Calculated properties

compound & symmetry & theory & crystal density [g/cc] & formation energy with respect to competing phases [meV/atom] & atomisation energy per atom [eV/atom] \\
\hline
KTlZrS3 & P21/m & r2SCAN+rVV10 & 4.76 & -4 & 4.54 \\